DFT results

Formula, Symmetry, Theory, Lowest zone-center optical phonon frequency (negative if imaginary) [1/cm]
Sn2Au, Fm-3m, DFT (LDA), 108.4
Fe2PtPd3Ni2, Pmm2, SevenNet-l3i5 (machine-learned potential), 76.14